DFT results

Crystal & Symmetry & Method & Result \\
\hline
Ti2ZnN & P63/mmc & r²SCAN & interband part of Im ε(ω) at a photon energy of 0.5 eV 21; interband part of Im ε(ω) at a photon energy of 0.75 eV 30; interband part of Im ε(ω) at a photon energy of 1 eV 40; interband part of Im ε(ω) at a photon energy of 1.25 eV 27; interband part of Im ε(ω) at a photon energy of 1.5 eV 24; interband part of Im ε(ω) at a photon energy of 2 eV 17 \\
Ga3Al7 & C2/m & r²SCAN & interband part of Im ε(ω) at a photon energy of 3 eV 5.8; interband part of Im ε(ω) at a photon energy of 5 eV 1.1 \\
tetragonal HfAu2 & I4/mmm & r²SCAN & interband part of Im ε(ω) at a photon energy of 0.5 eV 27; interband part of Im ε(ω) at a photon energy of 0.75 eV 22; interband part of Im ε(ω) at a photon energy of 1 eV 23; interband part of Im ε(ω) at a photon energy of 1.25 eV 22; interband part of Im ε(ω) at a photon energy of 1.5 eV 19; interband part of Im ε(ω) at a photon energy of 2 eV 14 \\
monoclinic Au4ZnSn & P2/m & r²SCAN & interband part of Im ε(ω) at a photon energy of 3 eV 8.8; interband part of Im ε(ω) at a photon energy of 5 eV 4.7 \\
MgAu5Ge & P4/mmm & r²SCAN & interband part of Im ε(ω) at a photon energy of 0.5 eV 55; interband part of Im ε(ω) at a photon energy of 0.75 eV 33; interband part of Im ε(ω) at a photon energy of 1 eV 28; interband part of Im ε(ω) at a photon energy of 1.25 eV 29; interband part of Im ε(ω) at a photon energy of 1.5 eV 23; interband part of Im ε(ω) at a photon energy of 2 eV 11 \\
Ag4SnTe5 & I4/m & r2SCAN+rVV10 & interband part of Im ε(ω) at a photon energy of 0.5 eV 89; interband part of Im ε(ω) at a photon energy of 0.75 eV 36; interband part of Im ε(ω) at a photon energy of 1 eV 18; interband part of Im ε(ω) at a photon energy of 1.25 eV 12; interband part of Im ε(ω) at a photon energy of 1.5 eV 9.7; interband part of Im ε(ω) at a photon energy of 2 eV 10 \\
orthorhombic PtCu4Zn3 & Pmma & r²SCAN & interband part of Im ε(ω) at a photon energy of 0.5 eV 119; interband part of Im ε(ω) at a photon energy of 0.75 eV 73; interband part of Im ε(ω) at a photon energy of 1 eV 36; interband part of Im ε(ω) at a photon energy of 1.25 eV 24; interband part of Im ε(ω) at a photon energy of 1.5 eV 18; interband part of Im ε(ω) at a photon energy of 2 eV 9.2 \\
monoclinic Ni7Sb3 & C2/m & r²SCAN & interband part of Im ε(ω) at a photon energy of 0.5 eV 96; interband part of Im ε(ω) at a photon energy of 0.75 eV 64; interband part of Im ε(ω) at a photon energy of 1 eV 42; interband part of Im ε(ω) at a photon energy of 1.25 eV 33; interband part of Im ε(ω) at a photon energy of 1.5 eV 28; interband part of Im ε(ω) at a photon energy of 2 eV 17 \\
Sr2Ag4GeSb3 & P-4m2 & r2SCAN+rVV10 & interband part of Im ε(ω) at a photon energy of 3 eV 12; interband part of Im ε(ω) at a photon energy of 5 eV 6.3 \\
Np & Pnma & r²SCAN & interband part of Im ε(ω) at a photon energy of 0.5 eV 114; interband part of Im ε(ω) at a photon energy of 0.75 eV 90; interband part of Im ε(ω) at a photon energy of 1 eV 77; interband part of Im ε(ω) at a photon energy of 1.25 eV 66; interband part of Im ε(ω) at a photon energy of 1.5 eV 59; interband part of Im ε(ω) at a photon energy of 2 eV 42 \\
rhombohedral Ba2Pt6SiAs & R-3m & r²SCAN & interband part of Im ε(ω) at a photon energy of 0.5 eV 50; interband part of Im ε(ω) at a photon energy of 0.75 eV 40; interband part of Im ε(ω) at a photon energy of 1 eV 22; interband part of Im ε(ω) at a photon energy of 1.25 eV 14; interband part of Im ε(ω) at a photon energy of 1.5 eV 13; interband part of Im ε(ω) at a photon energy of 2 eV 15 \\
tetragonal Sc4Pt5Zn & P4/mmm & r²SCAN & interband part of Im ε(ω) at a photon energy of 0.5 eV 44; interband part of Im ε(ω) at a photon energy of 0.75 eV 34; interband part of Im ε(ω) at a photon energy of 1 eV 21; interband part of Im ε(ω) at a photon energy of 1.25 eV 13; interband part of Im ε(ω) at a photon energy of 1.5 eV 11; interband part of Im ε(ω) at a photon energy of 2 eV 8.3 \\
monoclinic BaLa3Ru & C2/m & r²SCAN & interband part of Im ε(ω) at a photon energy of 3 eV 11; interband part of Im ε(ω) at a photon energy of 5 eV 3.7 \\
tetragonal ordered Ba0.5Sr0.5Au & P4/mmm & r²SCAN & interband part of Im ε(ω) at a photon energy of 0.5 eV 37; interband part of Im ε(ω) at a photon energy of 0.75 eV 13; interband part of Im ε(ω) at a photon energy of 1 eV 9.5; interband part of Im ε(ω) at a photon energy of 1.25 eV 6.8; interband part of Im ε(ω) at a photon energy of 1.5 eV 6.3; interband part of Im ε(ω) at a photon energy of 2 eV 5.2 \\
NbCo2B4 & Immm & r²SCAN & interband part of Im ε(ω) at a photon energy of 3 eV 14; interband part of Im ε(ω) at a photon energy of 5 eV 12 \\
Zr3Ir2PdZnAl2 & Amm2 & r²SCAN & interband part of Im ε(ω) at a photon energy of 3 eV 14; interband part of Im ε(ω) at a photon energy of 5 eV 11 \\